DD-PBE0 gives interstitial H in amorphous In-Ga-Zn oxide (In:Ga:Zn = 1:2:1) (171-atom sample no. 8) (remark: a learned potential made the glass; not checked against measurements) a position of the (+1/-1) defect level below the bottom of the conduction band (energetically most favourable site for each charge, hydride centres only at -1) of -0.03 eV and a defect level +1/-1 below EC (positive = below the CBM), with each charge state at its minimum-energy site of 0.29 eV.
HSE06 (relaxed in HSE06) gives a substitutional fluorine impurity (F_O) in amorphous In₂O₃ (at an O site originally bonded to In at 2.17 Å, In at 2.18 Å, In at 2.29 Å, In at 2.37 Å) (remark: a learned potential made the glass; not checked against measurements; one site in one model) a (−/+) charge transition level below the CBM of -1.48 eV.
HSE predicts that the N_O defect in a-In-Ga-Zn-O with a cation ratio of In:Ga:Zn = 1:3:2 (at an O site originally bonded to Ga at 1.84 Å, Zn at 1.88 Å, In at 2.22 Å) (remark: a learned potential made the glass; not checked against measurements, and a related check on crystals missed; the RPA puts such levels lower in energy; one site in one model) has a (−/+) charge transition level below the CBM of 1.56 eV.
r²SCAN gives nitrogen substituting for oxygen in amorphous indium gallium oxide with In:Ga = 3:1 (at an O site originally bonded to In at 2.14 Å, In at 2.19 Å, In at 2.28 Å) (remark: a learned potential made the glass; not checked against measurements, and a related check on crystals missed; the RPA puts such levels lower in energy; one site in one model) a (−/+) charge transition level below the CBM of 0.23 eV.
HISS gives the N_O defect in a-In-Ga-Zn-O with a cation ratio of In:Ga:Zn = 1:4:1 (at an O site originally bonded to Ga at 1.83 Å, Ga at 1.92 Å, Ga at 2.15 Å) (remark: a learned potential made the glass; not checked against measurements, and a related check on crystals missed; one site in one model; includes a lasting rearrangement of the glass) a (−/+) charge transition level below the CBM of 1.42 eV and a (−/+) charge transition level above the VBM of 2.52 eV.
HSE06 (relaxed in HSE06) predicts that O_i in amorphous InGaZnO₄ (at a site where it rests at charge 0 as a peroxide ion, with O bonded to Zn at 1.97 Å, Zn at 2.02 Å, In at 2.52 Å, and O bonded to Ga at 1.92 Å, In at 2.23 Å) (remark: a learned potential made the glass; not checked against measurements, and a related check on crystals missed; the RPA puts such levels lower in energy; one site in one model) has a (2−/0) charge transition level below the CBM of 0.82 eV.
HSE06 (relaxed in HSE06) gives the F_O defect in a-In-Ga-Zn-O with a cation ratio of In:Ga:Zn = 1:1:2 (at an O site originally bonded to Ga at 1.86 Å, Ga at 1.88 Å, Zn at 1.99 Å) (remark: a learned potential made the glass; not checked against measurements; one site in one model; the ion has left its site, so it's more like an interstitial near a neutral vacancy; includes a lasting rearrangement of the glass) a (−/+) charge transition level below the CBM of -0.57 eV.
HSE06 (relaxed in HSE06) gives N on O's site in amorphous In-Ga-Zn oxide (In:Ga:Zn = 2:3:1) (mean over sites) (remark: a learned potential made the glass; not checked against measurements, and a related check on crystals missed) a (0/+) charge transition level below the CBM of 0.92 eV, a (−/0) charge transition level below the CBM of 1.21 eV, a (−/+) charge transition level above the VBM of 1.64 eV, a (0/+) charge transition level above the VBM of 1.80 eV and a (−/0) charge transition level above the VBM of 1.49 eV.
r²SCAN gives the N_O defect in a-In-Ga-Zn-O with a cation ratio of In:Ga:Zn = 3:1:1 (at an O site originally bonded to In at 2.12 Å, In at 2.24 Å, In at 2.34 Å, In at 2.37 Å) (remark: a learned potential made the glass; not checked against measurements, and a related check on crystals missed; a single hole may be bound too weakly; one site in one model; includes a lasting rearrangement of the glass) a (0/+) charge transition level below the CBM of 0.08 eV and a (0/+) charge transition level above the VBM of 1.06 eV.
HSE gives nitrogen substituting for oxygen in amorphous indium zinc oxide with In:Zn = 5:1 (at an O site originally bonded to Zn at 1.86 Å, Zn at 1.98 Å, In at 2.04 Å) (remark: a learned potential made the glass; not checked against measurements, and a related check on crystals missed; a single hole may be bound too weakly; one site in one model) a (0/+) charge transition level below the CBM of 0.37 eV, a (−/0) charge transition level below the CBM of -0.39 eV, a (0/+) charge transition level above the VBM of 1.54 eV and a (−/0) charge transition level above the VBM of 2.30 eV.
dielectric-dependent range-separated hybrid r2SCAN predicts that C_B–V_N complex in free-standing monolayer h-BN (remark: the conduction band edge is a weakly bound state; such values missed their lab check) has a (+/2+) charge transition level below the CBM of 7.32 eV, a (0/+) charge transition level below the CBM of 4.75 eV and a (−/0) charge transition level below the CBM of 1.24 eV.
DD-PBE0 predicts that N on O's site in amorphous In-Zn oxide (In:Zn = 1:5) (at an O site originally bonded to Zn at 1.90 Å, Zn at 1.91 Å, Zn at 1.92 Å, In at 2.30 Å) (remark: a learned potential made the glass; not checked against measurements, and a related check on crystals missed; one site in one model; may include the glass's own relaxation) has a (−/+) charge transition level below the CBM of 1.19 eV and a (−/+) charge transition level above the VBM of 1.57 eV.